CdCN2 (space group R-3m)
functional: DFT (r2SCAN)
maximum phonon frequency at Γ (simulation cell): 2076 cm⁻¹

In6P4SbAs (space group Cm)
functional: GFN1-xTB (tight binding)
maximum phonon frequency at Γ (simulation cell): 341.8 cm⁻¹